Simulation summary

At the PBEsol on HSE06 geometries level, a N_O-N_O pair in monoclinic zirconia (space group P21/c, No. 14) (charge +3, spin 1/2, on the O site with 3 Zr at a mean 2.09 Å and the O site with 3 Zr at a mean 2.09 Å, about C1 symmetry, nucleus: Zr with 5 O at 2.01 to 2.13 Å and 2 N at 2.30 to 2.36 Å, 2.3 Å from the atom with the most spin) (remark: the isotropic part lacks core polarization) shows a b(⁹¹Zr) (axial hf coupling, A∥ = a + 2b) of -11.6 MHz.